Calculated properties

[Boltzmann equation in PET-MAD, on a structure that the potential relaxed and DFT didn't] rhombohedral Rh2TlSbO6 (No. 148), temperature: 300: relative weight of the Wigner coherence term in κ_lat at 300 K (BTE with an ML interatomic potential) = 2 %, MLIP-BTE ratio of four-phonon to total scattering for heat-conducting modes at T = 300 K = 10 %, phonon mean free path at 50% cumulative lattice thermal conductivity at 300 K (BTE, machine-learning potential) = 31.1 nm
[Boltzmann equation in PET-MAD, on a structure that the potential relaxed and DFT didn't] hexagonal GaAsO3 (No. 182), temperature: 300: relative weight of the Wigner coherence term in κ_lat at 300 K (BTE with an ML interatomic potential) = 3 %, MLIP-BTE ratio of four-phonon to total scattering for heat-conducting modes at T = 300 K = 4 %, phonon mean free path at 50% cumulative lattice thermal conductivity at 300 K (BTE, machine-learning potential) = 63.3 nm